Calculated properties

Crystal & Symmetry & Method & Remark & E_form [eV atom⁻¹] \\
\hline
Ti4Si3Ge & P2/m & DFT-PBEsol & - & -0.60 \\
TaZr3Co4 & Pmmm & MACE-MPA-0 (machine-learned potential) & - & -0.23 \\
ZrTiPt2Si2 & R3m & DFT-r2SCAN & - & -1.09 \\
KNaMnH6 & P42/mmc & PET-OMat-S (machine-learned potential) & - & -0.08 \\
AgHg2GaTe4 & I-4 & PBEsol+D3(BJ) & doubtful: it includes the strain energy of another functional's geometry & -0.11 \\
Sc4GeSe3 & Cmmm & DFT-r2SCAN & - & -1.68 \\
Hf2ZrO & Cc & DFT-PBEsol & - & -1.44 \\
Ni6Ga2Al & C2/m & r²SCAN+rVV10 & doubtful: it includes the strain energy of another functional's geometry & -0.29 \\